Within LDA, NiPtAg2Cu4 (space group P4/mmm, No. 123) (2 + 2 superlattice) is found to have a DOS within ~0.4 eV of EF of 0.406 states/eV per atom. PdFe2 (space group I4/mmm, No. 139) was studied in PBE, where its DOS within ~0.4 eV of EF equals 0.915 states/eV per atom, its spin polarisation near the Fermi level equals -62.54 % and its highest spin magnetic moment among all atomic sites equals 2.788 μ_B. Within LDA, MoGeSi (space group I4mm, No. 107) is found to have a DOS within ~0.4 eV of EF of 0.203 states/eV per atom. Within LAK, HfZrTi2Si4 (space group Pm) (1 + 1 superlattice) is found to have a DOS within ~0.4 eV of EF of 0.324 states/eV per atom. Within LAK, A15 Nb3Al (space group Pm-3n) is found to have a DOS within ~0.4 eV of EF of 1.157 states/eV per atom. Within PBE, WRuIr2 (space group Pmm2, No. 25) is found to have a DOS within ~0.4 eV of EF of 0.615 states/eV per atom. Within BLYP, MgPtHgSi (space group P63mc) (remark: doubtful) is found to have a DOS within ~0.4 eV of EF of 0.392 states/eV per atom. Pt3As (space group I4/mmm, No. 139) was studied in PBEsol, where its DOS within ~0.4 eV of EF equals 0.560 states/eV per atom. IrCu3 (space group R-3m, No. 166) was studied in LDA, where its DOS within ~0.4 eV of EF equals 0.603 states/eV per atom. Within r2SCAN, LiB (lithium monoboride) (space group P6_3/mmc, No. 194) is found to have a DOS within ~0.4 eV of EF of 0.122 states/eV per atom. Ta2Nb2AsP3 (space group Pm, No. 6) (2 + 2 superlattice) was studied in PBE, where its DOS within ~0.4 eV of EF equals 0.237 states/eV per atom. InGa2N2Sb (space group Imm2, No. 44) was studied in PBEsol, where its DOS within ~0.4 eV of EF equals 0.184 states/eV per atom. VGeSe4 (space group P-3m1, No. 164) (1 + 1 superlattice) was studied in optB86b-vdW (remark: doubtful: the average over energy may be far from the value at the Fermi level itself, and can even change the other way), where its DOS within ~0.4 eV of EF equals 0.529 states/eV per atom. Ir2Cu3Ni3 (space group P2/m, No. 10) (1 + 1 superlattice) was studied in LDA, where its DOS within ~0.4 eV of EF equals 1.239 states/eV per atom. Zr4H7O (space group P-43m, No. 215) was studied in SCAN (remark: doubtful), where its DOS within ~0.4 eV of EF equals 0.287 states/eV per atom. Within PBEsol, HfPdCdZn (space group Pmmm) (remark: doubtful: the average over energy may be far from the value at the Fermi level itself, and can even change the other way) is found to have a DOS within ~0.4 eV of EF of 0.585 states/eV per atom. Within PBEsol, SnPbGeSi (space group Pmm2, No. 25) (1 + 1 superlattice) is found to have a DOS within ~0.4 eV of EF of 0.094 states/eV per atom. In2AlGaN2As2 (space group Pmm2, No. 25) (1 + 1 superlattice) was studied in PBE, where its DOS within ~0.4 eV of EF equals 0.244 states/eV per atom. PdAu (space group P-6m2, No. 187) was studied in r2SCAN, where its DOS within ~0.4 eV of EF equals 0.611 states/eV per atom. Within PBE, ZrTiN2 (space group P4/mmm, No. 123) (1 + 1 superlattice) is found to have a DOS within ~0.4 eV of EF of 0.434 states/eV per atom. MnP-type palladium monosilicide (space group Pnma, No. 62) was studied in PBE (remark: doubtful: the average over energy may be far from the value at the Fermi level itself, and can even change the other way), where its DOS within ~0.4 eV of EF equals 0.263 states/eV per atom. Li2Ag4SnGe (space group P4/mmm, No. 123) (1 + 1 superlattice) was studied in RPBE, where its DOS within ~0.4 eV of EF equals 0.229 states/eV per atom. Within PBE+rVV10L, Nb2Ta2S3Te3Se2 (space group P3m1, No. 156) is found to have a DOS within ~0.4 eV of EF of 0.763 states/eV per atom. Within rSCAN, MgCu2-type YNi2 is found to have a DOS within ~0.4 eV of EF of 0.617 states/eV per atom.